Calculated properties

Task: estimate the harmonic transition-state theory on RPBE//rev-vdW-DF2 result for the reaction H2O* + O* → 2 OH* on Ir(211) precovered with 9.1 O per nm² (1.09 nm² cell) (remark: the layer rearranges into a higher form than its reference, and a lower one may exist; the layer has a lower arrangement that the search missed; the search may have missed a lower arrangement of the layer).
Answer: log10 k_fwd (s⁻¹ per site, unit coverages) at 200 °C 8.7, log10 k_fwd (s⁻¹ per site, unit coverages) at 300 °C 9.4, log10 k_fwd (s⁻¹ per site, unit coverages) at 400 °C 9.9 and log10(k_rev/s⁻¹) at 300 °C, per site at unit coverages 9.9

Task: estimate the harmonic transition-state theory on r2SCAN+rVV10//rev-vdW-DF2 result for breakdown of RhCl(PF3)2* into RhCl(PF3)* and PF3* on an Rh(111) surface carrying a preadsorbed Zn layer of 15.9 atoms per nm² (periodic surface cell of 1.57 square nanometres) (remark: the same calculation in rev-vdW-DF2 missed its lab check on clean surfaces' barriers; it may split as it lands; no saddle was found on the path; the slab's lower magnetic state isn't used; may be too fast, as any rise to the separated fragments isn't counted).
Answer: log10(kf/s⁻¹) at 200 °C -1.1, log10(kf/s⁻¹) at 300 °C 1.8 and log10(kf/s⁻¹) at 400 °C 3.8

Task: estimate the harmonic transition-state theory on rev-vdW-DF2 result for the formation of SiH2N(CH3)2* and H* from SiH3N(CH3)2* on the Co/Si-terminated CoSi(100) slab at an initial coverage of 13.7 Si* per nm² (periodic surface cell of 1.17 square nanometres) (remark: this method missed its lab check on clean surfaces' barriers; may be too fast, as any rise to the separated fragments isn't counted).
Answer: log10(kf/s⁻¹) at 200 °C 4.9, log10(kf/s⁻¹) at 300 °C 6.2, log10(kf/s⁻¹) at 400 °C 7.1 and log10 of the reactive sticking coefficient at 300 °C -3.9

Q: What does harmonic transition-state theory on rev-vdW-DF2 give for the surface reaction of adsorbed MoCl4 with adsorbed Si, giving adsorbed MoCl3 and SiCl, on the mixed Mo/Si-terminated (110) face of tetragonal MoSi2 (remark: this method missed its lab check on barriers)?
A: The log10 k_fwd (s⁻¹ per site, unit coverages) at 200 °C is 0.9, the log10 k_fwd (s⁻¹ per site, unit coverages) at 300 °C is 3.1, the log10 k_fwd (s⁻¹ per site, unit coverages) at 400 °C is 4.7 and the log10(k_rev/s⁻¹) at 300 °C, per site at unit coverages is 8.9.

Q: What does harmonic transition-state theory on RPBE//rev-vdW-DF2 give for the reaction AlH(Me-amd)* → AlH* + Me-amd* on Al/Cu-terminated η2-CuAl(001) (axes b < c < a) (Me-amd: N,N'-dimethylacetamidinate)?
A: The log10(kf/s⁻¹) at 200 °C is 6.0, the log10(kf/s⁻¹) at 300 °C is 7.3, the log10(kf/s⁻¹) at 400 °C is 8.3 and the log10(k_rev/s⁻¹) at 300 °C, per site at unit coverages is 4.4.

Q: What does harmonic transition-state theory on r2SCAN+rVV10//rev-vdW-DF2 give for the elementary step CCHCH2CHCCHCHC* + O* → CCHCHCHCCHCHC* + OH* on Pt(111) (remark: the same calculation in rev-vdW-DF2 missed its lab check on barriers)?
A: The log10 k_fwd (s⁻¹ per site, unit coverages) at 200 °C is -4.8, the log10 k_fwd (s⁻¹ per site, unit coverages) at 300 °C is -1.6, the log10 k_fwd (s⁻¹ per site, unit coverages) at 400 °C is 0.7 and the log10(k_rev/s⁻¹) at 300 °C, per site at unit coverages is -0.3.

Q: What does harmonic transition-state theory on optB88-vdW//rev-vdW-DF2 give for the loss of one H atom from adsorbed N2H4 to the Mo(321) surface, leaving NH2NH* and H*, at a NH precoverage of 12.6 per nm² (periodic surface cell of 1.11 square nanometres) (remark: the same calculation in rev-vdW-DF2 missed its lab check on clean surfaces' barriers)?
A: The log10(kf/s⁻¹) at 200 °C is 6.6, the log10(kf/s⁻¹) at 300 °C is 7.7, the log10(kf/s⁻¹) at 400 °C is 8.5 and the log10(k_rev/s⁻¹) at 300 °C, per site at unit coverages is -2.7.

Task: estimate the harmonic transition-state theory on optB88-vdW//rev-vdW-DF2 result for dissociation of adsorbed TaCl into adsorbed Ta and Cl on Al-terminated Al3Ta(110) precovered with 17.2 Al per nm² (periodic surface cell of 1.4 square nanometres) (remark: the same calculation in rev-vdW-DF2 missed its lab check on clean surfaces' barriers; the surface itself rearranges; a lower path, on which other bonds change too, may exist).
Answer: log10(kf/s⁻¹) at 200 °C -3.1, log10(kf/s⁻¹) at 300 °C -0.4 and log10(kf/s⁻¹) at 400 °C 1.5

Q: What does harmonic transition-state theory on RPBE//rev-vdW-DF2 give for RuCl2(CO)* → RuCl(CO)* + Cl* on Al/Ru-terminated RuAl(110)?
A: The log10(kf/s⁻¹) at 200 °C is 11.0, the log10(kf/s⁻¹) at 300 °C is 11.3, the log10(kf/s⁻¹) at 400 °C is 11.5 and the log10(k_rev/s⁻¹) at 300 °C, per site at unit coverages is 8.7.

Q: What does harmonic transition-state theory on r2SCAN+rVV10//rev-vdW-DF2 give for CH2N(CH2)CH2CH2N(a) → CH2CH2N(CH2)CH2(a) + N(a) on the Al-terminated (10-11) face of Ni2Al3 (remark: the same calculation in rev-vdW-DF2 missed its lab check on barriers)?
A: The log10(kf/s⁻¹) at 200 °C is 1.1, the log10(kf/s⁻¹) at 300 °C is 3.3, the log10(kf/s⁻¹) at 400 °C is 4.9 and the log10(k_rev/s⁻¹) at 300 °C, per site at unit coverages is -4.7.

Q: What does harmonic transition-state theory on r2SCAN+rVV10//rev-vdW-DF2 give for the reaction Al(CH3CH(CH2)CH3)2(MeCp)* → Al(CH3CH(CH2)CH3)(MeCp)* + CH3CH(CH2)CH3* on Al-terminated D023-ZrAl3(110) (remark: the same calculation in rev-vdW-DF2 missed its lab check on barriers)?
A: The log10(kf/s⁻¹) at 200 °C is 12.0, the log10(kf/s⁻¹) at 300 °C is 12.1, the log10(kf/s⁻¹) at 400 °C is 12.2, the log10(k_rev/s⁻¹) at 300 °C, per site at unit coverages is 6.1 and the log10 of the reactive sticking coefficient at 300 °C is 0.0.

Task: estimate the harmonic transition-state theory on optB88-vdW//rev-vdW-DF2 result for *SiI2N(C(CH3)(NCH3))(CH3) → *Me-amd + *SiI2 on CoSi2(110) (Co/Si-term.) (Me-amd: N,N'-dimethylacetamidinate) (remark: the same calculation in rev-vdW-DF2 missed its lab check on barriers).
Answer: log10(kf/s⁻¹) at 200 °C 7.2, log10(kf/s⁻¹) at 300 °C 8.2 and log10(kf/s⁻¹) at 400 °C 8.8

Task: estimate the harmonic transition-state theory on RPBE//rev-vdW-DF2 result for the reaction Ru(CH2CHCHCH2)(PhEt)* → Ru(CH2CHCHCH)(PhEt)* + H* on Ru(0001) precovered with 1.3 PhEt per nm² (1.59 nm² cell, PhEt: ethylbenzene) (remark: an adsorbate's ring lies on the surface, and has nearly left its metal; may be too fast, as any rise to the separated fragments isn't counted; the reactant is unbound in this method, so this means little).
Answer: log10(kf/s⁻¹) at 200 °C 7.1, log10(kf/s⁻¹) at 300 °C 8.0 and log10(kf/s⁻¹) at 400 °C 8.6

Task: estimate the harmonic transition-state theory on RPBE//rev-vdW-DF2 result for Zn(C2H5)(acac)(ads) → Zn(C2H5)(ads) + acac(ads) on Co(0001) (acac: acetylacetonate) (remark: a bond is so stretched that an adsorbate may be little more than its pieces; the path may not begin at the reactant's pose; no saddle, as the path falls straight to the products; the reactant is unbound in this method, so this means little).
Answer: log10(kf/s⁻¹) at 200 °C 12.2, log10(kf/s⁻¹) at 300 °C 12.2 and log10(kf/s⁻¹) at 400 °C 12.2

Task: estimate the harmonic transition-state theory on rev-vdW-DF2 result for the reaction HfCpCl3* → Hf(cyclo[CCHCHCHCH])Cl3* + H* on Hf/N-terminated HfN(100) (remark: this method missed its lab check on barriers).
Answer: log10(kf/s⁻¹) at 200 °C 3.4, log10(kf/s⁻¹) at 300 °C 5.0, log10(kf/s⁻¹) at 400 °C 6.2, log10(k_rev/s⁻¹) at 300 °C, per site at unit coverages -2.6 and log10 of the reactive sticking coefficient at 300 °C 0.0

Q: What does harmonic transition-state theory on rev-vdW-DF2 give for the reaction NiCp(NO)* → Ni(cyclo[CCHCHCHCH])(NO)* + H* on Ni/Si-terminated NiSi(111) precovered with 5.2 CH3 per nm² (periodic surface cell of 1.16 square nanometres) (remark: this method missed its lab check on clean surfaces' barriers; the layer rearranges into a higher form than its reference, and a lower one may exist; an adsorbed state may be short-lived; the barrier may be too high, as the path starts above the reactants' lowest state; may be too fast, as any rise to the separated fragments isn't counted)?
A: The log10(kf/s⁻¹) at 200 °C is -5.5, the log10(kf/s⁻¹) at 300 °C is -2.3 and the log10(kf/s⁻¹) at 400 °C is 0.0.

Task: estimate the harmonic transition-state theory on r2SCAN+rVV10//rev-vdW-DF2 result for the elementary step Al(C2H5)3I* → Al(C2H5)2I* + C2H5* over Al/Cu-terminated CuAl2(101) (θ phase) (remark: the same calculation in rev-vdW-DF2 missed its lab check on barriers; the surface itself rearranges; the barrier may be too low, as DFT didn't follow the whole path).
Answer: log10(kf/s⁻¹) at 200 °C 5.8, log10(kf/s⁻¹) at 300 °C 6.9 and log10(kf/s⁻¹) at 400 °C 7.6

Q: What does harmonic transition-state theory on r2SCAN+rVV10//rev-vdW-DF2 give for the reaction Ti(CH3NCH2)(N(CH3)2)3* → Ti(N(CH3)2)3* + CH3NCH2* on Si/Ti-terminated C54-TiSi2(131) (axes a < b < c) (remark: the same calculation in rev-vdW-DF2 missed its lab check on barriers)?
A: The log10(kf/s⁻¹) at 200 °C is 9.5, the log10(kf/s⁻¹) at 300 °C is 10.1, the log10(kf/s⁻¹) at 400 °C is 10.5 and the log10(k_rev/s⁻¹) at 300 °C, per site at unit coverages is -2.7.

Q: What does harmonic transition-state theory on rev-vdW-DF2 give for the reaction Ni(tmeda)Cl2* → Ni(CH3N(CH2)CH2CH2N(CH3)CH3)Cl2* + H* on Al/Ni-terminated NiAl(110) precovered with 11.0 H per nm² (1.64 nm² cell, tmeda: tetramethylethylenediamine) (remark: this method missed its lab check on clean surfaces' barriers; may be too fast, as any rise to the separated fragments isn't counted)?
A: The log10(kf/s⁻¹) at 200 °C is -3.7, the log10(kf/s⁻¹) at 300 °C is -0.9 and the log10(kf/s⁻¹) at 400 °C is 1.0.

Q: What does harmonic transition-state theory on rev-vdW-DF2 give for the reaction RuO4* → RuO3* + O* on Ru/Si-terminated CsCl-type RuSi(110) precovered with 4.1 N(CH3)2 per nm² (0.97 nm² cell) (remark: this method missed its lab check on clean surfaces' barriers; the surface itself rearranges; the layer rearranges into a higher form than its reference, and a lower one may exist; an adsorbed state may be short-lived; only an estimate, as no saddle converged; may be too fast, as any rise to the separated fragments isn't counted)?
A: The log10(kf/s⁻¹) at 200 °C is 1.9, the log10(kf/s⁻¹) at 300 °C is 3.9 and the log10(kf/s⁻¹) at 400 °C is 5.3.

Task: estimate the harmonic transition-state theory on r2SCAN+rVV10//rev-vdW-DF2 result for the Langmuir–Hinshelwood step TiCl4(a) + Si(a) → TiCl3(a) + SiCl(a) on the Si/Ti-terminated (0001) face of Ti5Si3 (remark: the same calculation in rev-vdW-DF2 missed its lab check on barriers; run without spin, with rev-vdW-DF2's change with spin added; the program warned about an electronic state; only an estimate, as no saddle converged).
Answer: log10 k_fwd (s⁻¹ per site, unit coverages) at 200 °C 5.0, log10 k_fwd (s⁻¹ per site, unit coverages) at 300 °C 6.4, log10 k_fwd (s⁻¹ per site, unit coverages) at 400 °C 7.3 and log10(k_rev/s⁻¹) at 300 °C, per site at unit coverages -1.1

Q: What does harmonic transition-state theory on RPBE//rev-vdW-DF2 give for the surface reaction Ta(CH3)2(NH2)Cl2* → Ta(CH3)2Cl2* + NH2* on the N termination of ε-phase TaN(10-11) (remark: a bond is so stretched that an adsorbate may be little more than its pieces)?
A: The log10(kf/s⁻¹) at 200 °C is 11.9, the log10(kf/s⁻¹) at 300 °C is 12.1 and the log10(kf/s⁻¹) at 400 °C is 12.3.

Q: What does harmonic transition-state theory on rev-vdW-DF2 give for the reaction Ni(CH2CHCH2)(Cp)* + H* → Ni(CH2CHCH2)* + CpH* on Ni-terminated δ-Ni2Si(100) (axes b < a < c) precovered with 7.6 H per nm² (periodic surface cell of 1.05 square nanometres) (remark: this method missed its lab check on clean surfaces' barriers; the layer rearranges into a higher form than its reference, and a lower one may exist; an adsorbate's ring lies on the surface, and has nearly left its metal; the barrier may be too low, as DFT didn't follow the whole path; DFT didn't follow the whole path; may be too fast, as any rise to the separated fragments isn't counted)?
A: The log10 k_fwd (s⁻¹ per site, unit coverages) at 200 °C is 7.8, the log10 k_fwd (s⁻¹ per site, unit coverages) at 300 °C is 8.6 and the log10 k_fwd (s⁻¹ per site, unit coverages) at 400 °C is 9.3.

Q: What does harmonic transition-state theory on rev-vdW-DF2 give for the reaction AlH(CH3)2* → AlH(CH3)* + CH3* on Al/Sc-terminated Al3Sc(111) precovered with 8.6 Br per nm² (1.16 nm² cell) (remark: this method missed its lab check on clean surfaces' barriers; no saddle, and the path may rise further)?
A: The log10(kf/s⁻¹) at 200 °C is -3.4, the log10(kf/s⁻¹) at 300 °C is -0.2, the log10(kf/s⁻¹) at 400 °C is 2.1 and the common logarithm of the reaction probability per surface collision from the gas phase at 300 °C, layer blocking not included is -11.5.